Calculated properties

formula	system	theory	remark	free-surface segregation energy from an interstitial site in bulk W (negative if bound), solute left where the cleavage finds it [eV]
B impurity at the Sigma 3 (112) symmetric tilt boundary about [1-10] in bcc W	one solute atom per 0.74 nm²	r2SCAN	not checked against measurements	-2.43